Simulation summary

We ran DFT-r2SCAN on CuAu3InSb (space group R3m) (remark: doubtful: the cell and its end members may not have kept one structure) and found that its mixing energy relative to Cu4InSb and Au4InSb in the F-43m structure is -19.68 meV/atom.